Simulation summary

compound, symmetry, case, theory, remark, result
ordered Mg₀.₅Cd₀.₅Se, P-4m2, N_Se, r2SCAN+rVV10 with HSE06 band edges, -, transition level above valence band (+2/+1) 0.05 eV; transition level below conduction band (+2/+1) 2.44 eV; transition level above valence band (0/-1) 0.55 eV; transition level below conduction band (0/-1) 1.94 eV
YAuIn, P-62m, "(10-10) surface, ending in YAuIn over In and, on the other side, ending in In over Au", DFT-r2SCAN, -, mean surface energy 1.32 J/m²; mean tensile surface stress averaged over directions 1.3 N/m
Cu₂ScGaO₄, P-3m1, "Zr_Sc, in the growth that favours it most", r2SCAN with HSE06 band edges, -, formation energy with Fermi level in mid gap 1.31 eV
ordered Mg₀.₇₅Cd₀.₂₅Te, P-43m, N_Te, r2SCAN+rVV10 with HSE06 band edges, further charges may be stable, transition level above valence band (0/-1) 0.38 eV; transition level below conduction band (0/-1) 2.37 eV
La₂(HPO₃)₃·H₂O, C2/c, "(100) surface plane, terminated by HO over H, from the bulk band edges", DFT-HSE06, -, electron affinity 1.35 eV
AgCoPO₄, P-1, -, r2SCAN+U, -, nearest neighbours (P–O) 1.52 Å; nearest neighbours (Co–O) 2.00 Å; nearest neighbours (Ag–O) 2.22 Å
wurtzite GaN, P63mc, Be on Ga's site next to Sc on Ga's site, DFT-HSE06, -, net spin moment (charge 0) 1 μB; net spin moment (charge -1) 0 μB
β-Ga2O3, C2/m, N on O's site next to Si on Ga's site, DFT-HSE06, -, transition level above valence band (+2/+1) 0.95 eV; transition level below conduction band (+2/+1) 3.24 eV; transition level above valence band (+1/0) 1.91 eV; transition level below conduction band (+1/0) 2.28 eV